Simulation summary

When the (010) surface of Mo3WSi8 (Immm) (3.9 Å film) is calculated with PET-OMAD-S (machine-learned potential), the surface energy is 2.4 J/m2.
When the (111) surface plane of L12 LiAl$_3$ (11.6 Å thick film) is calculated with LDA (VWN) (remark: doubtful: it includes the strain energy of another functional's geometry), the surface energy is 0.9 J/m2.
We ran r²SCAN on the (11-20) surface plane of TaWN$_2$ (P-6m2, hexagonal) (5.8 Å thick film) and found that its surface energy is 2.4 J/m2.
We ran GGA-PBEsol on the (11-20) surface plane of B$_2$NP (R3m, rhombohedral) (5.8 Å thick film) and found that its surface energy is 0.2 J/m2.
We ran GGA-PBEsol on the (11-20) surface plane of PtAuSn$_2$ (P-3m1, trigonal) (8.6 Å thick film) (remark: doubtful: it includes the strain energy of another functional's geometry) and found that its surface energy is 1.0 J/m2.
We ran rev-vdW-DF2 on the (10-10) surface of WN (P63mc) (10.1 Å film) and found that its surface energy is 1.5 J/m2.
When the (11-20) surface plane of CuAgBr$_2$ (R3m, rhombohedral) (6.1 Å thick film) is calculated with PBE+D3(BJ) (remark: doubtful: it includes the strain energy of another functional's geometry), the surface energy is 0.2 J/m2.
When the (010) surface of IrNiSi2 (Pmc21) (17.9 Å film) is calculated with PET-OMat-S (machine-learned potential), the surface energy is 2.6 J/m2.
In experiments on SiO2 (phase not stated), the mean surface energy is 0.287 J/m² (surface free energy in vacuo). We ran SevenNet-0 (machine-learned potential) on the (110) surface plane of orthorhombic tridymite (SiO$_2$) (C222$_1$, orthorhombic) (13.2 Å thick film) and found that its surface energy is 1.7 J/m2.
When the (100) surface plane of Pd$_2$Au$_3$ (C2/m, monoclinic) (4.0 Å thick film) is calculated with GGA-PBEsol, the surface energy is 1.5 J/m2.
When the (100) surface of LiMnPO4 (I-4) (12.1 Å film) is calculated with GGA-PBEsol, the surface energy is 0.6 J/m2.
We ran GGA-PBEsol on the (010) surface of TaNbAsP (Imm2) (6.8 Å film) and found that its surface energy is 2.7 J/m2.
We ran GGA-PBEsol on the (10-10) surface plane of CaNi$_2$Si (P6$_3$/mmc, hexagonal) (6.8 Å thick film) and found that its surface energy is 1.9 J/m2.
We ran PET-OMAD-S (machine-learned potential) on the (100) surface plane of YSc$_2$InN$_4$ (I4/mmm, tetragonal) (7.0 Å thick film) and found that its surface energy is 1.1 J/m2.
When the (001) surface plane of MgSiO$_3$ (C2/m, monoclinic) (11.1 Å thick film) is calculated with PBE+D3(BJ) (remark: doubtful: it includes the strain energy of another functional's geometry), the surface energy is 1.9 J/m2.
When the (100) surface plane of CoPd (C2/m, monoclinic) (4.4 Å thick film) is calculated with MEAM (force field), the surface energy is 1.8 J/m2.
When the (100) surface plane of T′-La$_2$CuO$_4$ (I4/mmm, tetragonal) (7.9 Å thick film) is calculated with MACE-MPA-0 (machine-learned potential), the surface energy is 0.9 J/m2.
In experiments on In (I4/mmm), the mean surface energy is 0.63 J/m² (generally measured just below the melting point). When the (110) surface of In (Fm-3m) (11.8 Å film) is calculated with PET-OMAD-S (machine-learned potential), the surface energy is 0.5 J/m2.
We ran r2SCAN+D3(BJ) on the (010) surface plane of InSb (Pmmn, orthorhombic) (6.1 Å thick film) (remark: doubtful: it includes the strain energy of another functional's geometry) and found that its surface energy is 0.5 J/m2.
When the (100) surface plane of trirutile MgBi$_2$O$_6$ (9.7 Å thick film) is calculated with MACE-MPA-0+D3(BJ) (machine-learned potential), the surface energy is 1.0 J/m2.
Measurements on Al2O3 (phase not stated) find a mean surface energy of 0.905 J/m² (polycrystal). We ran PET-OMat-S (machine-learned potential) on the (001) surface plane of θ-Al$_2$O$_3$ (C2/m, monoclinic) (10.9 Å thick film) and found that its surface energy is 1.5 J/m2.
When the (100) surface of Ta5Nb (P2/m) (8.5 Å film) is calculated with r2SCAN+D3(BJ)-ATM, the surface energy is 3.2 J/m2.
We ran GGA-PBEsol on the (100) surface plane of LaCuOTe (P4/nmm, tetragonal) (6.2 Å thick film) and found that its surface energy is 0.7 J/m2.
When Ag (Fm-3m) is measured, the mean surface energy is 1.14 J/m². When the (10-10) surface plane of hexagonal close-packed Ag (12.3 Å thick film) is calculated with SCC-DFTB (tight binding), the surface energy is 1.1 J/m2.
When the (001) surface plane of RuCoGeSi (P2$_1$, monoclinic) (9.4 Å thick film) is calculated with MACE-MPA-0 (machine-learned potential), the surface energy is 1.8 J/m2.
We ran GGA-PBE on the (001) surface plane of CoNiGeSi (P2$_1$/m, monoclinic) (5.9 Å thick film) (remark: doubtful: it includes the strain energy of another functional's geometry) and found that its surface energy is 1.6 J/m2.
We ran GGA-PBEsol on the (110) surface plane of chalcopyrite AgGaS$_2$ (I-42d, tetragonal) (4.1 Å thick film) (remark: doubtful: it includes the strain energy of another functional's geometry) and found that its surface energy is 0.4 J/m2.
We ran r²SCAN on the (010) surface plane of Ta$_2$O$_5$ (Pmmn, orthorhombic) (6.6 Å thick film) (remark: doubtful: it includes the strain energy of another functional's geometry) and found that its surface energy is 0.9 J/m2.
We ran GGA-PBE on the (100) surface plane of NbWSi$_4$ (C2/m, monoclinic) (8.0 Å thick film) and found that its surface energy is 2.0 J/m2.
When the (11-20) surface plane of AlIr (R-3m, rhombohedral) (4.2 Å thick film) is calculated with GGA-PBE (remark: doubtful: it includes the strain energy of another functional's geometry), the surface energy is 2.1 J/m2.
We ran rev-vdW-DF2 on the (010) surface plane of GeSi$_2$N$_4$ (P2$_1$/m, monoclinic) (7.4 Å thick film) (remark: doubtful: it includes the strain energy of another functional's geometry) and found that its surface energy is 2.7 J/m2.
We ran GGA-PBEsol on the (11-20) surface of In3GaN3As (P3m1) (8.9 Å film) and found that its surface energy is 0.5 J/m2.